Calculations on the aqueous cleavage of the Si-O bond of Si(OH)2F-OSi(OH)3 (a cluster model of SiO2) by F⁻ (3 further explicit waters, etchant at 1 mol/L, associative path) with r2SCAN-D4/SMD//B3LYP-D4 (remark: this method missed its lab check; the change with temperature is unreliable) yield a decadic logarithm of the Eyring–Polanyi rate per bond in s⁻¹ at 80 °C with etchant at 1 mol dm⁻³ of 3.9. With transition-state theory on r2SCAN+rVV10, we obtain for the etch step *WOCl2 + *Cl → WOCl3(g) (the W is an adatom, and takes Cl from the terrace) on W(110) with 0.9×10¹⁴ Cl/cm² on its terrace (simulation cell with a 1.13 nm² cross-section parallel to the surface) (remark: not checked against measurements; a higher saddle may lie on the way; the products lie above the transition state) a base-10 logarithm of the rate constant over the barrier, in s⁻¹, at 25 °C of -6.5, a base-10 logarithm of the rate constant over the barrier, in s⁻¹, at 250 °C of 1.8 and a base-10 logarithm of the rate constant over the barrier, in s⁻¹, at 600 °C of 6.2. Calculations on the electron-attachment-induced cleavage of vapor-phase GeCl₂(OH) into neutral GeCl(OH) and the atomic chlorine anion with B2GP-PLYP-D3(BJ)//ωB97X-D3(BJ) (remark: not checked against measurements) yield a thermochemical threshold at 0 K of -1.72 eV. With rev-vdW-DF2, we obtain for the reaction SiH3OCH3* → SiH2OCH3* + H* on Si-terminated NbSi2(10-12) (remark: not checked against measurements; the surface itself rearranges) a ΔE of reaction with adsorbates at infinite separation of -0.60 eV. With PBE0-D3(BJ)//ωB97X-D3(BJ), we obtain for the electron-attachment-induced cleavage of vapor-phase HO₂ into neutral O₂ and the atomic hydrogen anion (parent molecule: hydroperoxyl radical) (remark: not checked against measurements) a thermochemical threshold at 0 K of 1.34 eV. With HSE06-D3(BJ)//r2SCAN+rVV10 with a ωB97M-V cluster correction, we obtain for the reaction Ge2H6(g) → GeH3* + GeH3* (dissociative adsorption; GeH3 goes to the Ge atom and GeH3 to the Si atom) at the two atoms of one dimer (bare Ge and bare Si) on otherwise H-covered Ge(001)-2×1 (2.56 nm² cell) (remark: not checked against measurements) an E_ads before reaction (negative = bound) of -0.72 eV. With CCSD(T)//ωB97X-D3(BJ), we obtain for the gas-phase dissociative electron attachment e⁻ + SiF2(NHMe) → SiF(NHMe) + F⁻ (remark: not checked against measurements) a thermochemical threshold at 0 K of 1.13 eV. Calculations on an In atom (neighbours O at 2.08, 2.09, 2.13, 2.15 and 2.15 Å; nearest metal Zn at 2.88 Å; 4.83 Å from the defect) at an O vacancy (charge +1; the missing O was bonded to 1 In and 2 Zn; nearest metals Zn at 1.6 Å, Zn at 1.7 Å, Zn at 2.7 Å, In at 3.0 Å and In at 3.1 Å) in amorphous In-Ga-Zn-O (In:Ga:Zn = 1:1:4) with r2SCAN meta-GGA (remark: a learned potential made the glass; it may ionize in a larger cell; this form is never the stable one in HSE06) yield a Ns↑ − Ns↓ in the atom's PAW sphere of 0.002 electrons, a l = 1 projected spin population in the atom's PAW augmentation sphere of 0.001 electrons and a net spin of d character in the atom's projector augmented-wave sphere of 0.000 electrons. Calculations on the reaction Ru(cymene)(chd)* → Ru(cyclo[C(C(CH3)2)CHCHC(CH3)CHCH])(chd)* + H* on Ru(0001) precovered with 3.8 NH per nm² (1.59 nm² cell, chd: 1,3-cyclohexadiene, cymene: p-cymene) with r2SCAN+rVV10//rev-vdW-DF2 (remark: the same calculation in rev-vdW-DF2 missed its lab check on clean surfaces' barriers; the barrier may be too high, as the path starts above the reactants' lowest state; it binds differently on the clean surface) yield a ΔEa,app (covered − clean), with gas-phase reference states of 1.13 eV. Calculations on the etch step (*Si)GeH2Cl + HF(g) → *SiH + GeH2ClF(g) (HF breaking the last Ge-Si back bond) on hydrogen-terminated silicon (111) with one Si-H bond per top-layer atom (computational cell spanning 1.15 nm² in the surface plane) with HSE06-D3(BJ)//r2SCAN+rVV10 with a ωB97M-V cluster correction (remark: not checked against measurements) yield an adsorption energy E_ads before reaction (negative = exothermic) of -0.27 eV, a ΔE_rxn with reactants and products at infinite separation of 0.02 eV, an adsorbed product complex energy with respect to the isolated reactants of -0.20 eV and a desorption energy of the gas-phase product of 0.23 eV. Calculations on a Zn atom (bonded to 4 O; 3.98 Å from the defect) at interstitial H (charge -1; as H on metal; nearest metals Zn at 1.7 Å, Zn at 1.8 Å, Zn at 2.5 Å, Zn at 2.6 Å and Zn at 3.0 Å) in In-Zn-O in the amorphous phase (In:Zn at. ratio 1:3) with r2SCAN meta-GGA (remark: such values missed their lab check; a learned potential made the glass; usually not the lowest form at this charge; includes a lasting rearrangement of the glass) yield a zinc-67 quadrupolar coupling C_Q of -25.8 MHz and a quadrupolar asymmetry parameter ηQ of 0.78. Calculations on Si substituting for Co at the coincidence interface of B20 CoSi(001) with TiN(001) (substituting on the most compressed Co site, one antisite atom per 0.77 nm², matched at 4:9 surface cells, rotated by 0°, TiN strained by -2.4% and -2.4%) with r2SCAN meta-GGA (remark: not checked against measurements; an idealized interface, with no sites tried inside the TiN; the host has moments that may be an artifact; the interface was relaxed in a higher electronic state) yield a segregation energy relative to a substitutional site in bulk CoSi (negative = favorable segregation) of -0.54 eV.